Simulation summary

With LDA (VWN), we obtain for KMnF₃ [P4/mmm, No. 123] (at the lattice parameters of KFeF₃) a magnetic moment of 0.0 μB per atom.